First-principles data

Q: What does LDA give for the (11-20) surface of wurtzite AlP in P63mc (3.9 Å film) (remark: doubtful: it includes the strain energy of another functional's geometry)?
A: The surface energy is 0.86 J/m2.

Task: estimate the GGA-PBEsol result for the (11-20) surface of WC-type MoN in P-6m2 (5.7 Å film) (remark: doubtful: it includes the strain energy of another functional's geometry).
Answer: surface energy 2.34 J/m2

Q: What does MACE-MPA-0+D3(BJ) (machine-learned potential) give for the (11-20) facet of B4 MgO (6.6 Å film)?
A: The surface energy is 1.72 J/m2.
Experimentally, MgO (Fm-3m) has a mean surface energy of 1.04 J/m² (powder, heat of solution).

Q: What does LDA give for the (11-20) facet of rhombohedral ZnAl3C3 in R3m, #160 (8.4 Å film) (remark: doubtful: it includes the strain energy of another functional's geometry)?
A: The surface energy is 1.96 J/m2.

Q: What does GGA-PBE give for the (11-20) surface of Li2BiNbO6 in R-3 (10.5 Å film)?
A: The surface energy is 0.84 J/m2.

Task: estimate the LDA result for the (11-20) facet of hexagonal CuInS2 in P6_3/mmc, #194 (3.9 Å film) (remark: doubtful: it includes the strain energy of another functional's geometry).
Answer: surface energy 0.36 J/m2

Task: estimate the MACE-MPA-0+D3(BJ) (machine-learned potential) result for the (100) facet of tetragonal K2HgO2 in I4/mmm, #139 (5.8 Å film).
Answer: surface energy 0.63 J/m2

Task: estimate the rSCAN result for the (11-20) facet of rhombohedral RbKCl2 in R-3m, #166 (11.3 Å film) (remark: doubtful: it includes the strain energy of another functional's geometry).
Answer: surface energy 0.27 J/m2

Task: estimate the r²SCAN result for the (110) facet of tetragonal TiNbRu2 in P4/mmm, #123 (6.5 Å film).
Answer: surface energy 2.46 J/m2

Task: estimate the GGA-PBEsol result for the (110) surface of YAlSi in Cmcm (7.4 Å film).
Answer: surface energy 1.60 J/m2

Q: What does r²SCAN give for the (010) facet of monoclinic In3AlGaN2Sb3 in Cm, #8 (8.0 Å film) (remark: doubtful: it includes the strain energy of another functional's geometry)?
A: The surface energy is 0.25 J/m2.

Task: estimate the PET-OMat-S (machine-learned potential) result for the (110) facet of zinc blende GaAs (4.0 Å film).
Answer: surface energy 0.44 J/m2
Experiment gives it a surface energy of 0.87 J/m² ((110) face, fracture energy, fracture experiments).

Q: What does PET-MAD-S 1.6 (machine-learned potential) give for the (100) facet of orthorhombic GeSc2Se2Te2 in Imm2, #44 (8.5 Å film)?
A: The surface energy is 0.24 J/m2.

Task: estimate the SCAN result for the (001) surface of KI in Fm-3m (7.0 Å film) (remark: doubtful: it includes the strain energy of another functional's geometry).
Answer: surface energy 0.11 J/m2
As measured, it has a surface energy of 0.139 J/m² ((001) face, extrapolated to 0 K, cleavage or contact angle).

Task: estimate the SevenNet-0 (machine-learned potential) result for the (001) facet of cubic YN in Fm-3m, #225 (9.6 Å film).
Answer: surface energy 0.88 J/m2

Q: What does GGA-PBE give for the (001) facet of tetragonal Hf3CN2 in I4/mmm, #139 (6.9 Å film)?
A: The surface energy is 1.29 J/m2.

Task: estimate the GGA-PBEsol result for the (100) facet of orthorhombic PtNiGe2 in Pmn2_1, #31 (7.2 Å film).
Answer: surface energy 1.50 J/m2

Q: What does TPSS give for the (110) surface of SnGeSeTe in P4mm (8.9 Å film) (remark: doubtful: it includes the strain energy of another functional's geometry)?
A: The surface energy is 0.18 J/m2.

Q: What does MEAM (force field) give for the (100) facet of monoclinic PtCu in C2/m, #12 (14.6 Å film)?
A: The surface energy is 1.89 J/m2.

Task: estimate the PET-OMAD-S (machine-learned potential) result for the (110) facet of monoclinic NbSb2 in C2/m, #12 (10.0 Å film).
Answer: surface energy 1.14 J/m2

Task: estimate the r²SCAN result for the (11-20) facet of trigonal MnZnS2 in P3m1, #156 (7.7 Å film) (remark: not the ground state).
Answer: surface energy 0.51 J/m2

Q: What does r²SCAN give for the (110) facet of rock salt SrO in Fm-3m, #225 (5.4 Å film) (remark: doubtful: it includes the strain energy of another functional's geometry)?
A: The surface energy is 1.48 J/m2.

Task: estimate the GGA-PBE result for the (11-20) facet of rhombohedral InAl4P5 in R3m, #160 (7.8 Å film) (remark: doubtful: it includes the strain energy of another functional's geometry).
Answer: surface energy 0.78 J/m2

Q: What does GGA-PBE give for the (10-10) facet of rhombohedral PbSnS2 in R-3m, #166 (3.6 Å film)?
A: The surface energy is 0.36 J/m2.